* V₅Ni [P2/m, No. 10]: DFT (r2SCAN) shortest bond length from Ni to its first coordination sphere 2.505 Å, longest Ni bond length in the first coordination shell 2.996 Å